hydroxylated monoclinic HfO2(001), with 7.6 bridging OH per nm², band of the antisymmetric Hf-O stretch of O bonded to two Hf and Mo (mixed with the antisymmetric Mo-O stretch of O bonded to two Hf and Mo; the higher in wavenumber of 2 such; one mode per cell) at the reacting site after the step O-H* + O-MoO2Cl* → (O)2MoO2* + HCl (earlier: MoO2Cl2 binds at O-H and loses Cl as HCl), 1.1 nm² cell by r2SCAN+rVV10 (remark: the product may have lower forms) => average bond length for the stretching mode 2.103 Å, bond-projected interatomic force constant in Cartesian coordinates 6.3 eV/Å², relative contribution of the named vibration to the band 40 %
4H-silicon carbide, complex formed by B incorporated on the Si sublattice and Ga incorporated on the Si sublattice (B_Si–Ga_Si), 4H polytype, charge -1, spin 1/2, on the hexagonal site of Si and the hexagonal site of Si, about C1 symmetry, nucleus: Si with 4 C at 1.88 to 1.90 Å, 1.89 Å from the atom with the most spin by HSE06 (remark: the isotropic part lacks core polarization) => ²⁹Si isotropic hyperfine coupling constant 21.0 MHz, anisotropic HF interaction constant b for ²⁹Si (defined by A∥ = a + 2b) 0.44 MHz